Simulation summary

crystal; space group; system; theory; remark; result
amorphous indium-zinc oxide (5:1 In:Zn); -; "O atom (bonded to 3 In and 1 Zn; 3.72 Å from the defect) at an O vacancy with one H 2.1 Å away (charge -1; as H on metal; the missing O was bonded to 3 In; the metals nearest to the vacant site are In at 1.7 Å, In at 1.8 Å, In at 2.2 Å, In at 3.6 Å and In at 3.9 Å)"; r2SCAN meta-GGA; "such values missed their lab check; a learned potential made the glass; the structure isn't a minimum in HSE06; metals trap two of the electrons, and in HSE06 such forms are almost never as stable as charge +1; the sign means little, as η is near 1"; "¹⁷O quadrupolar coupling constant C_Q -1.93 MHz; asymmetry parameter of the nuclear quadrupole interaction 0.92"
amorphous Ga₂O₃; -; "O atom (bonded to 3 Ga; 2.42 Å from the defect) at an O vacancy (charge +2; the missing O was bonded to 3 Ga; nearest metals Ga at 1.6 Å, Ga at 2.1 Å, Ga at 2.2 Å, Ga at 3.1 Å and Ga at 3.3 Å)"; r2SCAN meta-GGA; "not checked against measurements; a learned potential made the glass; includes a lasting rearrangement of the glass; without the cell's charged background, about 0.2 eV higher per unit of positive charge; with the core hole its sign may differ"; "O 1s BE shift (initial state only) vs. mean O BE of the defect-free film -0.13 eV; initial-state contribution to the O 1s binding energy shift, referenced to the same atom with no defect present -0.07 eV"
vacant N site close to the coherent, pseudomorphic Al₀.₅Ga₀.₅N/GaN(0001) interface; -; GaN (0001) Ga-face against Al₀.₅Ga₀.₅N, interface 1, 3.5 Å into Al₀.₅Ga₀.₅N, site bonded to 2 Al + 2 Ga; HISS; "one site in one model; one charge is only metastable; the same calculation in HSE06 missed its lab check"; (0/-1) charge transition level above the VBM of GaN 4.12 eV
wurtzite AlN; -; Li_Al-Zn_Al pair, charge q = -1, electron spin 1, symmetry ≈ Cs; DD-PBE0 on HSE06 geometries; -; "net spin magnetization summed over all Al sites 0.01 electrons; net spin magnetization summed over all Li sites 0.07 electrons; net spin magnetization summed over all N sites 1.91 electrons; net spin magnetization summed over all Zn sites 0.02 electrons"
SrTiO₃-based perovskite alloy with 4 Ca on the Sr sublattice and 4 Zr on the Ti sublattice per 8 formula units; -; one SQS realization, zero-stress geometry, s.g. P1, a ≤ b ≤ c in pseudocubic notation; DFT-LDA; "not checked against measurements; the perovskite cell's tilts and polarity may come from its cation order; the cell is polar, so this may be a frozen ferroelectric's response; omits the quantum motion that keeps real SrTiO3 non-polar; includes local shifts around the defects"; ionic polarization calculated from formal charges 6.2 μC/cm²
the reaction AlHF* → AlH* + F* on Pt(111); -; -; harmonic transition-state theory on rev-vdW-DF2; "this method missed its lab check on barriers; the saddle has no imaginary mode on a rigid slab"; "log10 of the forward rate constant in s⁻¹ at 200 °C -4.6; log10 of the forward rate constant in s⁻¹ at 300 °C -1.7; log10 of the forward rate constant in s⁻¹ at 400 °C 0.3; log10 of the reverse rate coefficient in s⁻¹ per surface site at 300 °C, for unit coverages of the reacting species 11.0"
bare Cu(111); -; "surface Cu atom (bonded to H and 9 Cu, and to Si of the adsorbate; level with the adsorbate-free surface's top heavy atom; one of 2 alike) beside intact adsorbed SiH2(NMe2)2, coverage 1.14 per nm²"; r2SCAN ΔSCF on r2SCAN+rVV10 geometries; its lab check passed, but had no case like this; "Cu 2p3/2 BE (vs. EF, one-point calibration to experiment) 933.35 eV; Cu 2p3/2 binding energy shift relative to the substrate peak 0.54 eV; initial-state term of ΔEB(Cu 2p3/2) relative to the substrate line 0.70 eV; Cu 2p3/2 core-level shift from the substrate line (final-state part only) -0.16 eV"
a-La₂Si₂O₇; -; reaction Si-O + NH3 → Si-NH2 + H-O of one molecule with one Si-O bond, lowest-lying among such bonds considered; r2SCAN on r2SCAN+rVV10 geometries; "the same calculation in r2SCAN+rVV10 missed its lab check on reaction energies; a learned potential made the glass; the search is unsure in glasses with a metal"; net reaction energy E_rxn (reference: molecule in vacuum and empty glass matrix, negative values favorable) 0.01 eV
α-Al₂O₃; -; Cl_O-Zr_Al pair, charge 0, spin 1, about C1 symmetry, nucleus: O with 3 Al at 1.78 to 1.92 Å and 1 Zr at 2.11 Å, 2.11 Å from the atom with the most spin; DD-PBE0 on HSE06 geometries; "the ground state is unsure; the sign means little, as η is near 1"; nuclear quadrupole coupling constant of ¹⁷O 2.26 MHz
gas-phase reaction SnCl₄ + HBr → SnBrCl₃ + HCl; -; -; transition-state theory with Eckart tunneling on CCSD(T)//ωB97X-D3(BJ); "the same calculation in ωB97M-V missed its lab check on rates; its basis overbinds saddles with such heavy atoms, so the barrier is probably too low"; "log10(k∞/cm³ molecule⁻¹ s⁻¹) at 100 °C -23.6; log10(k∞/cm³ molecule⁻¹ s⁻¹) at 200 °C -21.3; log10(k∞/cm³ molecule⁻¹ s⁻¹) at 300 °C -19.8; log10(k∞/cm³ molecule⁻¹ s⁻¹) at 400 °C -18.7"
ScF3(100) at its sixfold site; -; ligand transfer F* + AlCl(CH3)2 → CH3* + AlFCl(CH3), which hands CH3 to a top Sc atom (originally bonded to 6 F), 1.62 nm² cell; transition-state theory on HSE06-D3(BJ)//r2SCAN+rVV10; "r2SCAN+rVV10 missed its lab check on barriers; a higher saddle may lie on the way; the products lie above the transition state"; "common logarithm of k in s⁻¹ from the starting state of the path, 150 °C 4.4; common logarithm of k in s⁻¹ from the starting state of the path, 250 °C 6.0; common logarithm of k in s⁻¹ from the starting state of the path, 350 °C 7.0"
N(ads) on bare IrO₂(110), atomic adsorption; -; 0.83/nm² coverage; r2SCAN+rVV10; "the thin slab distorts; at best metastable, as a reacted form is lower in r2SCAN+rVV10; a bond of the surface opens"; "minimum N-Ir distance between adsorbate N and surface Ir 1.88 Å; minimum N-O distance between adsorbate N and surface O 1.24 Å"
transition state of the gas-phase addition Mo((CH3)3CN)2Cl2 + SiH4 → Mo((CH3)3CNH)((CH3)3CN)(SiH3)Cl2; -; S = 0 pathway; ωB97X-D3(BJ); -; "unsigned imaginary frequency νi 1219 cm^-1; bond length d_Mo–H of the additional bond between the two reacting species 1.79 Å; Mayer bond order (MBO) of the additional Mo–H bond linking the reactants 0.31; bond length d_Cl–Si of the additional bond between the two reacting species 2.86 Å; Mayer bond order (MBO) of the additional Cl–Si bond linking the reactants 0.13; q_Hirshfeld (first reactant fragment) 0.00 e"
the reaction Rh(Me-amd)(CO)2* → Rh(Me-amd)(CO)* + CO* on Rh(111) precovered with 5.1 C2H5 per nm²; -; 1.57 nm² cell, Me-amd: N,N'-dimethylacetamidinate; harmonic transition-state theory on RPBE//rev-vdW-DF2; "a ligand is bound by another atom than usual; may be too fast, as any rise to the separated fragments isn't counted; the reactant is unbound in this method, so this means little"; "log10 of the forward rate constant in s⁻¹ at 200 °C 13.0; log10 of the forward rate constant in s⁻¹ at 300 °C 13.1; log10 of the forward rate constant in s⁻¹ at 400 °C 13.1"
Mo₃Si; Pm-3n; vacancy-mediated migration of beryllium, substitutional on the Mo site, paired with V_Mo; r2SCAN meta-GGA; -; "Q_Bader(Be), lowest-energy state 1.45 e; local magnetic moment on Be in the most stable configuration 0 μB; ground-state relaxation volume -9.5 Å^3; shortest Be-Mo distance in the lowest-energy state 2.40 Å; shortest Be-Si distance in the lowest-energy state 2.47 Å"
clean GaN(10-10); -; N atom (bonded to N, and to N of the surface) of intact adsorbed N2O, adsorption density 1.01 nm⁻²; HSE06 ΔSCF on r2SCAN+rVV10 geometries; not checked against measurements; N 1s binding energy shift relative to N bonded to N in gas-phase N₂O -3.92 eV
gaseous Zr(OMe)4(NHMe2); -; name: (dimethylamine)tetramethoxozirconium; binary-encounter-Bethe (BEB) theory on Hartree-Fock orbitals with an ωB97M-V threshold; not checked against measurements; "maximum total ionisation cross section by electron impact 29.9 Å²; position of the maximum in the electron ionisation cross-section 82 eV"
intermediate of the gas-phase silylation Ir(acac)(cod) + SiH2Cl2 → Ir(SiHCl2)(cod) + Hacac; -; "singlet, whose only reacting bonds are the old Ir-O and the new Ir-Si; Hacac: acetylacetone (enol), acac: acetylacetonate, cod: 1,5-cyclooctadiene"; ωB97M-V//ωB97X-D3(BJ); not checked against measurements; enthalpy minus the summed enthalpies of the isolated reactants, all at 298 K -81.1 kJ mol⁻¹
oxygen-vacancy–fluorine complex near the interface of an amorphous Al₂O₃ film on amorphous SiO₂; -; 5.2 Å deep in a-Al₂O₃, measured from interface 1; TASK; "one site in one model; shallow levels aren't counted; includes a wider rearrangement of the stack"; "stable defect charge at EF − EV = 0, with EV that of a-Al₂O₃ 1 e; equilibrium defect charge in the n-type limit, EF = EC of amorphous Al₂O₃ -1 e"
F at a subsurface interstitial site of Al-terminated RuAl(100); -; F adlayer at 9.8 at./nm² (7 at./cell), most weakly held atom buried at its energetically preferred site 2.15–4.3 Å down, rest of the layer still on the surface; rev-vdW-DF2; -; "lowest of the three F normal-mode frequencies in a rigid host 333 cm^-1; F vibrational frequency (second highest of three modes, frozen lattice) 378 cm^-1; highest of the three F normal-mode frequencies in a rigid host 444 cm^-1"
otherwise clean InP(111)A 2×2 surface; -; reaction H* + H* → H2(g) (recombinative desorption) at two bonded surface atoms (In-H and P-H), lateral cell area of 1.80 nm²; ωB97M-V//r2SCAN+rVV10; "r2SCAN+rVV10 missed its lab check on barriers; a higher saddle may lie on the way"; "E_act 1.89 eV; reverse barrier from the adsorbed products 1.77 eV"
diamond cubic Si; Fd-3m; Sn on Si's site next to interstitial C, net spin 1 μB at charge +1 and 0 μB at charge 0; HSE06 + one-dimensional multiphonon theory; "from an extrapolated curve; other routes probably dominate; such values missed their lab check badly, and real capture can be far faster"; "direct NMP electron capture cross section, 300 K, charge state +1 1.5e-24 cm²; direct NMP electron capture cross section, 450 K, charge state +1 7.2e-23 cm²; nonradiative electron capture coefficient at 300 K, direct multiphonon emission, for a center initially in charge state +1 3.1e-17 cm³/s"
acetic acid adsorbed on β-Si3N4(0001) with 6.0 Si-H and 6.0 NH per nm²; -; adsorbed as the whole molecule, 0.67 per square nanometre; rev-vdW-DF2//r2SCAN+rVV10; not checked against measurements; E_ads (negative for stable adsorption) -0.50 eV
SrTiO₃-based perovskite alloy with 1 Bi on the Sr sublattice and 1 Sc on the Ti sublattice per 8 formula units; -; one quasi-random cell, stress-free, space group R3, pseudocubic axes a ≤ b ≤ c; r2SCAN+rVV10; "not checked against measurements; omits the quantum motion that keeps real SrTiO3 non-polar; includes local shifts around the defects"; "mean polar displacement Δ_Ti along a 0.082 Å; mean polar displacement Δ_Ti along b 0.082 Å; average c-axis polar displacement of titanium atoms 0.082 Å"
the gas-phase silylation Mo(N(CH3)2)4 + SiH2Cl2 → Mo(N(CH3)2)3(SiHCl2) + HN(CH3)2; -; -; ωB97X-D3(BJ); -; "entropy of the singlet transition state for step 2 of 2 relative to the separated reactants at 298 K and 1 bar -171.2 J/(mol K); ZPE(TS) − ΣZPE(separated reactants) for step 2 of 2 on the singlet path 14.1 kJ mol⁻¹"
the reaction cyclo[CCCHCHCH]* → CHCHCCCH* on Co/Si-terminated CoSi(100) precovered with 16.2 Si per nm²; -; 1.17 nm² cell; rev-vdW-DF2; "this method missed its lab check on clean surfaces' barriers; the surface itself rearranges; the layer rearranges into a lower form than its reference; the barrier may be far too high, as the path may not begin at the reactant's lowest pose; the layer is metastable"; energy barrier for the surface reaction from the adsorbed initial state 2.34 eV
non-crystalline InGaZnO₄ carrying 6.9 OH per nm² of surface; -; "surface O atom (bonded to Ga and In, and to Sn of the adsorbate; 0.4 Å below the adsorbate-free surface's top heavy atom) beside the adsorbed product of the step O-Sn(iPr)(NMe2)2* + H2O → O-Sn(iPr)(NMe2)(OH)* + HNMe2 (earlier: Sn(iPr)(NMe2)3 binds at O-H and loses NMe2 as HNMe2), adsorption density 0.86 nm⁻²"; r2SCAN ΔSCF on r2SCAN+rVV10 geometries; "its lab check passed, but had no case like this; one small patch, and a learned potential made the glass; the surface is metastable, as it has a lower form; the product may have lower forms"; "O 1s core ionization energy (relative to the vacuum level of the surface with no adsorbate, calibrated using one experimental peak) 534.86 eV; O 1s binding energy shift relative to the substrate peak 0.31 eV; initial-state term of ΔEB(O 1s) relative to the substrate line 0.09 eV; O 1s core-level shift from the substrate line (final-state part only) 0.22 eV"
LiRh₃; Imm2; (010) single crystal, in-plane transport perpendicular to [100], fully diffuse surface scattering (p = 0); r2SCAN + a Boltzmann size-effect model; "not checked against measurements; its bulk resistivity comes from a calculation that missed its lab check"; "film resistivity ρ at t = 5 nm, T = 295 K 16.0 μΩ cm; film resistivity ρ at t = 10 nm, T = 295 K 14.1 μΩ cm; film resistivity ρ at t = 20 nm, T = 295 K 13.1 μΩ cm"
Ge(OH)F₂-OSiH₃ + HF + H₃O⁺ reaction (aqueous, Ge-O cleavage, SiGe oxide cluster model); -; associative route in 1 M pre-associated etchant with 3 extra explicit solvent waters; PBE0-D3(BJ)/SMD//B3LYP-D4; this method missed its lab check; relative Gibbs energy of the post-reaction complex (25 °C, separated reactants as zero) -8.7 kJ mol⁻¹
the reaction CH3N(CH2)CH3* → CH3N(CH2)CH2* + H* on Al/Cu-terminated θ-CuAl2(101); -; -; r2SCAN+rVV10//rev-vdW-DF2; not checked against measurements; reaction energy E_rxn, non-interacting separate adsorbates 0.50 eV
interstitial H near SiO₂ on polar Al₀.₂₅Ga₀.₇₅N faces; -; Al₀.₂₅Ga₀.₇₅N side of interface 2, 4.8 Å in, N face (000-1) against SiO₂, bonds to 1 N when q = +1, to 3 Al when q = -1; HSE06 hybrid DFT; "one site in one model; shallow levels aren't counted"; "most stable defect charge state with the Fermi energy at the valence-band maximum of Al₀.₂₅Ga₀.₇₅N 1 e; equilibrium charge state with EF at the conduction band edge of Al₀.₂₅Ga₀.₇₅N -1 e"
amorphous indium-zinc oxide (1:3 In:Zn); -; "O atom (bonded to 4 Zn; 3.59 Å from the defect) at an O vacancy (charge 0; the missing O was bonded to 2 In and 2 Zn; nearest metals In at 1.5 Å, In at 2.0 Å, Zn at 2.5 Å, Zn at 2.9 Å and Zn at 3.0 Å)"; LAK on r2SCAN geometries; "such values missed their lab check; a learned potential made the glass; includes a lasting rearrangement of the glass"; ¹⁷O quadrupolar coupling constant C_Q 1.84 MHz